{"compound": "Dy3Ga5", "space_group": "Pnma", "method": "r²SCAN", "5d orbital population per Dy atom (occupied states)": 2.2, "band center ε_5d − E_F of occupied Dy states [eV]": -2.00, "4s orbital population per Ga atom (occupied states)": 1.1, "band center ε_4s − E_F of occupied Ga states [eV]": -6.18, "4p orbital population per Ga atom (occupied states)": 2.1, "band center ε_4p − E_F of occupied Ga states [eV]": -2.63}
{"compound": "trigonal indium titanium telluride (InTiTe₂)", "space_group": "P3̄m1", "method": "r2SCAN+rVV10", "average volume per atom [Å³ per atom]": 27.8}
{"compound": "triclinic C₁₅H₁₇N₃OS", "space_group": "P1̄", "method": "r2SCAN+rVV10 shifted to the HSE06 gap", "absorption threshold for vertical transitions at α = 1 μm⁻¹ [eV]": 3.40, "calculated onset–gap separation (E_onset − E_gap) [eV]": 0.01, "absorption threshold for vertical transitions at α = 10 μm⁻¹ [eV]": 3.41, "coefficient of direct absorption for 589 nm light [per μm]": 0.00, "ideal solar cell efficiency for a 0.5 μm thick absorber with direct absorption only [%]": 1.7}
{"compound": "monoclinic silver titanium fluoride (Ag₂TiF₇)", "space_group": "C2/c", "method": "r2SCAN shifted to the HSE06 gap", "refractive index for 589 nm light polarised at an angle of 4° to the a-axis": 0.50, "refractive index at 589 nm for light polarized nearly perpendicular to the ab plane": 1.75, "refractive index n along [010] at λ = 589 nm": 1.76}
{"compound": "Li2CaGeO4", "space_group": "I-42m", "method": "r²SCAN", "bulk modulus divided by modulus of rigidity": 1.82, "longitudinal elastic wave velocity (v_l) [km s⁻¹]": 6.65, "S-wave velocity V_S [km s⁻¹]": 3.75, "Debye sound velocity v_D [km s⁻¹]": 4.17, "Debye temperature [K]": 561, "theoretical minimum κ_L [W/(m·K)]": 1.6}
{"compound": "monoclinic rubidium iron hydride (RbFeH₄)", "space_group": "C2/m", "method": "r²SCAN", "V_zz(Rb) [×10²¹ V/m²]": 4.24, "Rb quadrupolar asymmetry parameter η_Q": 0.09, "modulus of the rubidium nuclear quadrupole coupling e²Qq/h [MHz]": 13.7, "highest-frequency Rb NQR line [MHz]": 6.85, "V_zz(Fe) [×10²¹ V/m²]": 7.75, "Fe quadrupolar asymmetry parameter η_Q": 0.63}
{"compound": "orthorhombic intermetallic Y₃Ir₂Ga₉", "space_group": "Immm", "method": "r²SCAN", "Im ε_inter at ħω = 3 eV": 19, "Im ε_inter at ħω = 5 eV": 11}
{"compound": "orthorhombic rubidium indium hydride (Rb₃InH₆)", "space_group": "Cmc2₁", "method": "r²SCAN", "m*_h,∥c [m0]": 1.5, "hole effective mass along a [m0]": 8.4, "hole effective mass along the b axis [m0]": 16}
{"compound": "tetragonal intermetallic Sc₃Mg₂Zr", "space_group": "P4/mmm", "method": "r²SCAN", "total magnetic moment per atom [μB/atom]": 0.00}
{"compound": "cubic intermetallic Rh₂HfGa", "space_group": "Fm3̄m", "method": "r²SCAN", "total DOS at the Fermi energy calculated with SOC [per eV per atom]": 0.83}
{"compound": "monoclinic yttrium molybdenum carbide (Y₂Mo₂C₃)", "space_group": "C2/m", "method": "r²SCAN", "average volume per atom [Å³ per atom]": 14.8}
{"compound": "NiRh2Cu6", "space_group": "P-1", "method": "r²SCAN", "C44 [GPa]": 75.1, "C55 [GPa]": 74.1, "C66 [GPa]": 55.8, "C14 [GPa]": -7.7, "C15 [GPa]": 15.4, "C16 [GPa]": 27.9}
{"compound": "orthorhombic intermetallic V₃W₂Mo₃", "space_group": "Immm", "method": "r²SCAN", "optical dielectric constant (real part, 633 nm)": -1.5, "imaginary permittivity ε″ at 633 nm": 27}
{"compound": "trigonal iron molybdenum telluride (FeMoTe₂)", "space_group": "P3m1", "method": "r2SCAN+rVV10", "bulk modulus divided by modulus of rigidity": 1.85, "longitudinal elastic wave velocity (v_l) [km s⁻¹]": 3.19, "S-wave velocity V_S [km s⁻¹]": 1.79, "Debye sound velocity v_D [km s⁻¹]": 1.99, "Debye temperature [K]": 208, "theoretical minimum κ_L [W/(m·K)]": 0.46}
{"compound": "tetragonal yttrium palladium platinum silicide (Y₂Pd₂Pt₄Si)", "space_group": "I4/mmm", "method": "r²SCAN", "4d orbital population per Y atom (occupied states)": 1.9, "band center ε_4d − E_F of occupied Y states [eV]": -3.73, "4d orbital population per Pd atom (occupied states)": 9.3, "band center ε_4d − E_F of occupied Pd states [eV]": -3.61, "5d orbital population per Pt atom (occupied states)": 9.1, "band center ε_5d − E_F of occupied Pt states [eV]": -3.81}
{"compound": "tetragonal bismuth palladium fluoride (BiPd₂F₁₁)", "space_group": "I4/mcm", "method": "r²SCAN", "bulk modulus B [GPa]": 86}
{"compound": "vivianite-type Mg₃(PO₄)₂·8H₂O", "method": "r2SCAN+rVV10 shifted to the HSE06 gap", "refractive index for 589 nm light polarised at an angle of 15° to the a-axis": 1.54, "refractive index n along [010] at λ = 589 nm": 1.56, "refractive index at 589 nm at 30° to the c axis": 1.57, "measured": "refractive index 1.543 (bobierrite, at 589 nm, greatest principal value)"}
{"compound": "tetragonal potassium calcium hydride (K₂CaH₄)", "space_group": "I4/mmm", "method": "r²SCAN", "formation enthalpy [eV/atom]": -0.43}
{"compound": "hexagonal lithium cobalt hydride (Li₃Co₂H₉)", "space_group": "P6₃/mmc", "method": "r²SCAN", "electron eff. mass (ab plane) [m0]": 2.6, "electron m* (∥ c) [m0]": 0.85}
{"compound": "tetragonal intermetallic HfBi₄", "space_group": "P4/mcc", "method": "r2SCAN+rVV10", "resistivity–mean free path product along the worst axis [×10⁻¹⁶ Ω m²]": 21.6}
{"compound": "trigonal intermetallic YScPt₂Ga₂", "space_group": "P3̄m1", "method": "r²SCAN", "Y 4d PDOS at E_F (states/eV/Y atom)": 0.48, "Sc 3d PDOS at E_F (states/eV/Sc atom)": 0.56, "Pt 5d PDOS at E_F (states/eV/Pt atom)": 0.22, "Ga 4s PDOS at E_F (states/eV/Ga atom)": 0.024, "Ga 4p PDOS at E_F (states/eV/Ga atom)": 0.48}
{"compound": "WPd6Ga", "space_group": "P4/mmm", "method": "r²SCAN", "volume dependence of the magnetic moment, ∂ln m/∂ln V": 5.17, "bulk modulus [GPa]": 200}
{"compound": "K2Co3O6", "space_group": "C2", "method": "r2SCAN+U", "electron effective mass m_n* (density of states) [m0]": 20, "effective density of states for electrons at T = 300 K [per cm³]": 2.2e+21, "spacing of the two lowest conduction bands in the spin channel of the CBM [eV]": 0.06, "hole effective mass [m0]": 6.5, "density of states effective mass of holes [m0]": 8.8, "valence-band effective DOS at 300 K [per cm³]": 6.5e+20}
{"compound": "CaLa2N", "space_group": "R3m", "method": "r2SCAN+rVV10", "resistivity–mean free path product along the worst axis [×10⁻¹⁶ Ω m²]": 82.8, "degree of spin polarization of the current [%]": -7}
{"compound": "hexagonal caesium graphite (CsC₈)", "space_group": "P6₂22", "method": "r²SCAN", "resistivity–mean free path product along the worst axis [×10⁻¹⁶ Ω m²]": 391}
{"compound": "tetragonal AgAlGeTe₄", "space_group": "I4̄", "method": "r2SCAN+rVV10", "effective mass of electrons [m0]": 0.41}
{"compound": "monoclinic strontium europium protactinium oxide (Sr₂EuPaO₆)", "space_group": "C2/m", "method": "r²SCAN", "magnetic moment at the Eu site [μB]": 5.94}
{"compound": "trigonal cesium sodium zinc hydride (Cs₃NaZn₂H₈)", "space_group": "P3̄m1", "method": "r²SCAN", "formation enthalpy [eV/atom]": -0.31}
{"compound": "BaPt4Al6", "space_group": "P-6m2", "method": "r²SCAN", "V_zz(Ba) [×10²¹ V/m²]": -8.15, "Ba quadrupolar asymmetry parameter η_Q": 0.00, "modulus of the barium nuclear quadrupole coupling e²Qq/h [MHz]": 46.5, "highest-frequency Ba NQR line [MHz]": 23.3}
{"compound": "tetragonal ordered Hf₀.₅Zr₀.₅Al₃", "space_group": "I4mm", "method": "r²SCAN", "Im ε_inter at ħω = 3 eV": 17, "Im ε_inter at ħω = 5 eV": 13}
{"compound": "triclinic C₁₅H₉BrMnN₃O₃", "space_group": "P1̄", "method": "r2SCAN+rVV10", "minimum N–H interatomic distance [angstrom]": 1.03, "minimum C–H interatomic distance [angstrom]": 1.08, "minimum C–O interatomic distance [angstrom]": 1.15, "minimum C–N interatomic distance [angstrom]": 1.33, "minimum Mn–C interatomic distance [angstrom]": 1.78, "minimum H–Br interatomic distance [angstrom]": 2.27}
{"compound": "monoclinic yttrium molybdenum nitride (YMoN₃)", "space_group": "P2₁/m", "method": "r²SCAN", "∂E_g/∂p [meV/GPa]": -40.6, "calculated ∂E_g/∂(ln V) [eV]": 3.80, "calculated a_V (lowest direct gap) [eV]": 5.03, "bulk modulus [GPa]": 93.6}